Calculated properties

HISS predicts that an N-Si2 dangling bond near the polar GaN/Si₃N₄ interfaces (5.5 Å into the amorphous Si3N4 from interface 1, the Ga face, (0001), of GaN against Si3N4, total charge 0, reaction: N• + H2 → N-H + H) (remark: one path at one site in one model; an end point may not be fully relaxed; the path dips below its end; not checked against measurements) has an energy of the final state relative to the neutral dangling bond alone and H2 in the gas of 0.02 eV.
r²SCAN gives an O atom (bonded to 1 In, 1 Ga and 1 Zn at 1.84 to 2.14 Å) in amorphous InGaZnO₄ generated with a cooling rate of 270 K/ps (defect-free, melt-quenched sample 4) (remark: such values missed their lab check; a learned potential made the glass) a quadrupole coupling C_Q of ¹⁷O of 4.11 MHz and a field-gradient asymmetry η of 0.18.
r2SCAN on r2SCAN+rVV10 geometries predicts that a C atom (bonded to H and 2 C; one of 5 alike) of intact adsorbed benzaldehyde on a-Al₂O₃ with OH coverage of 7.2 nm⁻² (surface coverage 0.90 nm⁻²) (remark: one small patch, and a learned potential made the glass; the surface is metastable, as it has a lower form; less sure, as electrons probably drifted into a level that the hole pulls down) has a Bader charge of C (with the core hole, counting its charge) of -1.22 e and an adsorbate's gain of Bader electrons with the core hole (which overstates the charge transfer) of 0.10.
ωB97M-V//ωB97X-D3(BJ) gives the gas-phase dissociative electron attachment e⁻ + AlCl2(dmae) → AlCl(dmae) + Cl⁻ (dmae: 2-dimethylaminoethoxo) (remark: not checked against measurements) a thermochemical threshold energy at 0 K of 1.95 eV.
transition-state theory on optB88-vdW//r2SCAN+rVV10 predicts that the reaction Ge-H* + SiH3Cl → Ge-SiH2Cl* + H2 on H-passivated Ge(100)-2×1 with each dimer atom bonded to one H (1.28 nm² supercell, gas pressure 10 Pa) (remark: r2SCAN+rVV10 missed its lab check on sticking probabilities; with estimated vibrations) has a log10 of the net rate per site in s⁻¹, ignoring competing reactions (150 °C) of -18.3, a log10 of the net rate per site in s⁻¹, ignoring competing reactions (250 °C) of -14.6, a log10 of the net rate per site in s⁻¹, ignoring competing reactions (350 °C) of -12.1 and a log10 of the net rate per site in s⁻¹, ignoring competing reactions (450 °C) of -10.2.
r2SCAN ΔSCF on r2SCAN+rVV10 geometries predicts that an O atom (bonded to H and C, and to Al of the surface) of intact adsorbed MeOH on clean (111) surface of aluminum (surface coverage 0.91 nm⁻²) (remark: not checked against measurements) has a core-level O 1s binding-energy shift (relative to O bonded to H and C in gaseous MeOH, after adding the adsorbate-free surface's work function) of -0.86 eV, an initial-state part of the O 1s shift (relative to O bonded to H and C in gaseous MeOH, after adding the adsorbate-free surface's work function) of 2.65 eV and a final-state (screening) part of the O 1s shift (relative to O bonded to H and C in gaseous MeOH, after adding the adsorbate-free surface's work function) of -3.51 eV.
HSE06 on r2SCAN+rVV10 geometries predicts that a freestanding (001)-oriented Hf₀.₅Zr₀.₅O₂ thin film 6 cation layers thick, cut from the ferroelectric orthorhombic Pca2_1 phase (polar axis: c, cation order: alternating Hf/Zr planes, cell: 1×2 (53 Å²), adsorbates per cell: 1 OH⁻ (positive face) and 1 H⁺ (negative face)) (remark: not checked against measurements) has an energy of the crystal that it was cut from relative to the bulk monoclinic (P21/c) phase of 67.1 meV per cation.
RPBE//rev-vdW-DF2 predicts that the C₆H₆/Rh(111) adsorption system (remark: the same calculation in rev-vdW-DF2 missed its lab check; some starts fell apart, so it may be short-lived) has an adsorption energy (negative if bound) of -0.61 eV and a formation energy (against CH4(g) and H2(g)) of 6.39 eV.
ωB97M(2)//ωB97M-V gives the gas-phase reaction InCl2(NEtMe) → InCl2(NHMe) + C2H4 (remark: not checked against measurements) an activation enthalpy at 298 K (one step) of 276.9 kJ/mol.
PBE0-D3(BJ)//ωB97X-D3(BJ) predicts that the gas-phase electron–AlCl₂(AsH₃) collision process yielding the AlCl(AsH₃)⁺ fragment ion, a neutral Cl atom and 2 free electrons (remark: not checked against measurements) has a thermochemical threshold energy at 0 K of 11.00 eV.
HSE06 on r2SCAN geometries predicts that Be-substituted InP (F-43m, 3.7% Be occupancy on the In site, 7.3×10²⁰ cm⁻³) (neutral dopants in a periodic supercell, lattice constants fixed at the undoped r2SCAN+rVV10 values, without SOC) (remark: this method missed its lab check) has a rise of the absorption edge of 0.369 eV, an optical effective mass of the holes of 0.507 m_e and a unscreened plasma energy of 1.41 eV.
harmonic transition-state theory on RPBE//rev-vdW-DF2 predicts that BH₃(ads) → BH₂(ads) + H(ads) on Mo(110) at a (CH₃)₃CN precoverage of 2.9 nm⁻² (1.75 nm² of surface per periodic cell) (remark: the barrier may be too high, as the path starts above the reactants' lowest state) has a log10 of the forward rate constant in s⁻¹ (200 °C) of 11.2, a log10 of the forward rate constant in s⁻¹ (300 °C) of 11.6, a log10 of the forward rate constant in s⁻¹ (400 °C) of 12.0 and a log10 of the backward rate constant in s⁻¹ (300 °C, per site at unit coverages) of 7.9.
r2SCAN+rVV10 predicts that one Ru atom on free-standing pristine monolayer InSe (remark: this method missed its lab check) has a binding energy (at its deepest site, against the free atom, positive if bound) of 4.61 eV and an energy relative to bulk Ru (at its deepest site) of 2.06 eV.
ωB97M-V//ωB97X-D3(BJ) gives gas-phase HfCl₄⁺ production via e⁻ + HfCl₄(NH₃) → HfCl₄⁺ + NH₃ + 2e⁻ (remark: not checked against measurements) a thermochemical threshold energy at 0 K of 12.40 eV.
r2SCAN+rVV10 predicts that wurtzite-structure ZnO with 4.17% of its cation sites occupied by Sr (fully relaxed, single Zn₄₆Sr₂O₄₈ SQS) has a volume per cation site of 23.95 Å³, a c/a ratio of 1.605 and a mean internal parameter u of 0.3808.
rev-vdW-DF2 on r2SCAN+rVV10 geometries predicts that one CH4 molecule in non-crystalline SiCN hydrogenated to 21 at.% H (cell formula Si₄₆N₃₂C₂₆H₂₈) (min.-energy site, 1 cell, d(center–nearest atom) = 2.19 Å in pristine glass, min. contact d(H···H) = 2.01 Å) (remark: not checked against measurements; the glass is a bond-switching model; for the intact gas, which may also react with the glass) has a solution energy (from the free gas, negative if bound) of -0.37 eV.